Computed values

At the r²SCAN level, BaMg3(P2O7)2 (P21/c) (at 600 K) shows a phonon frequency at 50% of cumulative κ_lat (grain size 100 nm) of 64 1/cm and a phonon frequency at 90% of cumulative κ_lat (grain size 100 nm) of 310 1/cm.
According to r2SCAN + spin-orbit coupling, negative charge carriers (e⁻) in YCuMgSe₃ (P2₁/m) (remark: The undoped crystal's own electrons and holes change the coefficient by 10 μV/K or more up to 10¹⁸ per cm³ at 900 K, and the second set's often at heavier doping and lower temperature too. Those values hang on the gap, and on giving electrons and holes the same relaxation time. r2SCAN usually makes a gap too narrow. HSE06 gives these bands a gap of 1.54 eV) has a thermopower S with 1e+18 carriers/cm³ at 600 K of -498 μV/K, a thermopower S with 1e+19 carriers/cm³ at 600 K of -303 μV/K and a thermopower S with 1e+20 carriers/cm³ at 600 K of -128 μV/K.
At the HSE06 + spin-orbit coupling level, Ba2ZnSbP (P21/m) shows an intrinsic Seebeck coefficient at 600 K of 289 μV/K and an intrinsic Seebeck coefficient at 900 K of 185 μV/K.
At the r2SCAN+U level, Co2AlO4 (Imma) shows an ω_max of 749 1/cm, a ⟨ωph⟩ of 443 1/cm, an equivalent Debye temperature for the first phonon frequency moment of 849 K, a widest phononic band gap of 0 1/cm, a zero-point energy of 82.3 meV atom⁻¹ and a gravimetric heat capacity at constant volume (298 K) of 0.572 J/g·K.
At the r²SCAN level, wurtzite-stannite Cu₂CdSiSe₄ (remark: signs depend on the cell's orientation) shows a piezoelectric strain coefficient d15 of 4.0 pC/N, a piezoelectric strain coefficient d24 of 2.7 pC/N, a piezoelectric strain coefficient d31 of 1.4 pC/N, a piezoelectric strain coefficient d32 of 1.9 pC/N and a piezoelectric strain coefficient d33 of -2.7 pC/N.
According to r²SCAN, oxide argyrodite Li₆O(PO₄)Br has an ω_max of 1087 1/cm, a maximum longitudinal phonon frequency at the Gamma point of 1084 1/cm, a ⟨ωph⟩ of 420 1/cm, an equivalent Debye temperature for the first phonon frequency moment of 806 K, a widest phononic band gap of 276 1/cm and a zero-point energy of 78.1 meV atom⁻¹.
According to r2SCAN + spin-orbit coupling, Bi3SbS6 (P21/m) (remark: The undoped crystal's own electrons and holes change the coefficient by 10 μV/K or more up to 10¹⁹ per cm³ at 900 K, and the second set's often at heavier doping and lower temperature too. Those values, of which some even have their sign reversed, hang on the gap, and on giving electrons and holes the same relaxation time. r2SCAN usually makes a gap too narrow. HSE06 gives these bands a gap of 1.19 eV) has a σ/τ in the direction of maximum conductivity at zero doping and T = 600 K of 0.0025 ×10¹⁸ per Ω m s, a σ/τ in the direction of maximum conductivity at zero doping and T = 900 K of 0.075 ×10¹⁸ per Ω m s, a second-largest principal value of intrinsic σ/τ at 600 K of 0.0013 ×10¹⁸ per Ω m s, a second-largest principal value of intrinsic σ/τ at 900 K of 0.035 ×10¹⁸ per Ω m s, a σ3/τ (undoped, 600 K) of 0.00040 ×10¹⁸ per Ω m s and a σ3/τ (undoped, 900 K) of 0.011 ×10¹⁸ per Ω m s.
At the HSE06 + spin-orbit coupling level, negative charge carriers (e⁻) in K2NiF4-type Ba₂ZrO₄ shows a maximum PF/τ at 300 K of 8.7 ×10¹⁰ W/(m K² s), a maximum PF/τ at 600 K of 17 ×10¹⁰ W/(m K² s) and a maximum PF/τ at 900 K of 27 ×10¹⁰ W/(m K² s).
At the r2SCAN + spin-orbit coupling level, negative charge carriers (e⁻) in BaAl₂Si₃O₄N₄ (Cmc2₁) shows a thermopower S with 1e+18 carriers/cm³ at 600 K of -515 μV/K, a thermopower S with 1e+19 carriers/cm³ at 600 K of -319 μV/K, a thermopower S with 1e+20 carriers/cm³ at 600 K of -142 μV/K and a thermopower S with 1e+21 carriers/cm³ at 600 K of -38 μV/K.
According to r2SCAN+rVV10, In2Se2S (C2/m) (at 600 K) has a phonon thermal conductivity of 1.2 W m-1 K-1, a κL (isotopically pure) of 1.2 W m-1 K-1, a lattice thermal conductivity κL for 100 nm grains of 0.98 W m-1 K-1, a thermal diffusivity due to phonons of 0.78 mm²/s, a constant-volume heat capacity of 1.51 MJ/(m³ K) and a heat-capacity-weighted relative anharmonic linewidth (% of phonon frequency) of 7.5.
At the r²SCAN level, neodymium oxide chloride (P4/nmm) (300 K) shows a median vg (heat carriers, highest-κ direction) of 2.1 km s⁻¹ and a median phonon scattering time for heat-carrying modes in the direction of best heat conduction of 4.8 ps.
At the r²SCAN level, BaSiO3 (P212121) (remark: signs depend on the cell's orientation) shows a r63^ion of -1.24 pm/V, a r41^ion of -0.17 pm/V and a r52^ion of 0.05 pm/V.
At the r²SCAN level, tetragonal ZrOS (P4/nmm) shows a Zr root mean square displacement (1D RMSD) at 298 K of 0.057 Å, an O root mean square displacement (1D RMSD) at 298 K of 0.064 Å and a S root mean square displacement (1D RMSD) at 298 K of 0.067 Å.
According to r²SCAN, lanthanum metaborate (C2/c) (300 K) has a phonon frequency at 50% of cumulative κ_lat (grain size 100 nm) of 111 1/cm and a phonon frequency at 90% of cumulative κ_lat (grain size 100 nm) of 627 1/cm.
At the HSE06 + spin-orbit coupling level, negative charge carriers (e⁻) in ThGeS (I4/mmm) shows a thermopower S with 1e+18 carriers/cm³ at 900 K of 57 μV/K, a thermopower S with 1e+19 carriers/cm³ at 900 K of 57 μV/K, a thermopower S with 1e+20 carriers/cm³ at 900 K of 59 μV/K and a thermopower S with 1e+21 carriers/cm³ at 900 K of 24 μV/K.
According to r²SCAN, YCd3 (Cmcm) has a ħω_ph at 50% of cumulative ρ(77 K) of 8.6 meV.
At the r²SCAN level, ZnAlON (Pmc2₁) shows an rms displacement of O along the a axis at 298 K of 0.075 Å, a root mean square displacement (RMSD) of O along the crystallographic b axis at 298 K of 0.067 Å, an rms thermal displacement of O atoms parallel to c at 298 K of 0.065 Å, an rms displacement of N along the a axis at 298 K of 0.063 Å, a root mean square displacement (RMSD) of N along the crystallographic b axis at 298 K of 0.069 Å and an rms thermal displacement of N atoms parallel to c at 298 K of 0.071 Å.
At the r²SCAN level, BaCa₄Cu₂N₄ (P4/ncc) (600 K) shows a phononic part of the thermal conductivity for heat flow along the crystallographic a axis of 1.8 W m-1 K-1, a lattice thermal conductivity κl in the b direction of 1.8 W m-1 K-1 and a LTC along the c-axis of 2.6 W m-1 K-1.
According to r²SCAN, Ca2ZrSnO6 (R3) (at 600 K) has an intragrain lattice thermal conductivity along a for a grain size of 100 nm of 3.2 W m-1 K-1, a b-axis lattice thermal conductivity of a single 100 nm grain of 3.2 W m-1 K-1 and a phonon thermal conductivity in the c direction inside one 100 nm grain of 2.9 W m-1 K-1.
According to r²SCAN, Cu6NbVSe8 (P-42m) has a frequency of the most intense IR-active phonon of 316 1/cm, an intensity of the strongest IR band of 148 km/mol, a ΣI_IR of 463 km/mol and a maximum polar LO phonon wavenumber of 353 1/cm.
At the r²SCAN level, Hf7TiO16 (P1) shows an ω_max of 801 1/cm, a maximum longitudinal phonon frequency at the Gamma point of 801 1/cm, a ⟨ωph⟩ of 370 1/cm, an equivalent Debye temperature for the first phonon frequency moment of 709 K, a widest phononic band gap of 0 1/cm and a zero-point energy of 68.8 meV atom⁻¹.
According to r2SCAN + spin-orbit coupling, negative charge carriers (e⁻) in double perovskite barium calcium tungsten oxide (Fm3̄m) has a maximum PF/τ at 300 K of 16 ×10¹⁰ W/(m K² s), a maximum PF/τ at 600 K of 44 ×10¹⁰ W/(m K² s) and a maximum PF/τ at 900 K of 62 ×10¹⁰ W/(m K² s).
According to r2SCAN and PBEsol+U, Gd₆IrO₁₂ (R3̄) has a frequency of the most intense IR-active phonon of 327 1/cm, an intensity of the strongest IR band of 4916 km/mol, a ΣI_IR of 19987 km/mol and a maximum polar LO phonon wavenumber of 628 1/cm.
According to r2SCAN+rVV10, Ca₃Sn₂S₇ (P6₃) (600 K) has a phonon frequency at 50% of cumulative κ_lat (grain size 100 nm) of 43 1/cm and a phonon frequency at 90% of cumulative κ_lat (grain size 100 nm) of 102 1/cm.
At the HSE06 level, Sr₃EuRhO₆ (R3̄c) shows an electronic dielectric constant of 4.28, an index of refraction of 2.07, a birefringence Δn of 0.235, a reflectance R (hν < Eg) of 0.121 and an αe of 19.8 Å³ per formula unit.
According to r²SCAN, Ba₃Al₂F₁₂ (Pnnm) (300 K) has a phonon thermal conductivity of 0.94 W m-1 K-1, a κL (isotopically pure) of 0.94 W m-1 K-1, a lattice thermal conductivity κL for 100 nm grains of 0.88 W m-1 K-1, a thermal diffusivity due to phonons of 0.38 mm²/s, a constant-volume heat capacity of 2.46 MJ/(m³ K) and a heat-capacity-weighted relative anharmonic linewidth (% of phonon frequency) of 4.9.
According to r2SCAN + spin-orbit coupling, hole transport in Y₄TiO₄Se₄ (C2/m) (remark: The undoped crystal's own electrons and holes change the coefficient by 10 μV/K or more up to 10¹⁸ per cm³ at 600 K and up to 10²⁰ at 900 K, and the second set's often at heavier doping and lower temperature too. Those values, of which some even have their sign reversed, hang on the gap, and on giving electrons and holes the same relaxation time. r2SCAN usually makes a gap too narrow. HSE06 gives these bands a gap of 1.18 eV) has a thermopower S with 1e+18 carriers/cm³ at 600 K of 354 μV/K, a thermopower S with 1e+19 carriers/cm³ at 600 K of 505 μV/K, a thermopower S with 1e+20 carriers/cm³ at 600 K of 318 μV/K and a thermopower S with 1e+21 carriers/cm³ at 600 K of 146 μV/K.
At the r²SCAN level, SrCa₃Ge₂ (Pmc2₁) (300 K) shows a phononic part of the thermal conductivity for heat flow along the crystallographic a axis of 1.4 W m-1 K-1, a lattice thermal conductivity κl in the b direction of 1.2 W m-1 K-1 and a LTC along the c-axis of 1.4 W m-1 K-1.
According to r²SCAN, Li₈N₂Se (I4₁md) has an rms thermal displacement of Li atoms parallel to c at 298 K of 0.128 Å, a u_rms,⊥c(Li, 298 K) of 0.132 Å, an rms thermal displacement of N atoms parallel to c at 298 K of 0.090 Å, a u_rms,⊥c(N, 298 K) of 0.084 Å, an rms thermal displacement of Se atoms parallel to c at 298 K of 0.102 Å and a u_rms,⊥c(Se, 298 K) of 0.115 Å.
At the r²SCAN level, the O(1s) photoemission peak of ceria (cerium(IV) oxide) (reference: IrO2, in space group 136) shows an EB measured from E_VBM of 526.99 eV, a BE shift of -3.01 eV, a core-level shift in the initial-state approximation of -3.66 eV and a final-state relaxation component of ΔBE of 0.64 eV.
At the HSE06 + spin-orbit coupling level, Li2PtH2 (Immm) shows an intrinsic Seebeck coefficient at 300 K of 5 μV/K, an intrinsic Seebeck coefficient at 600 K of 11 μV/K and an intrinsic Seebeck coefficient at 900 K of 15 μV/K.
At the r2SCAN+U level, SrCu₃Mn₄O₁₂ (Im3̄) (remark: without LO-TO splitting) shows a maximum zone-center phonon frequency (no LO-TO splitting) of 652 1/cm.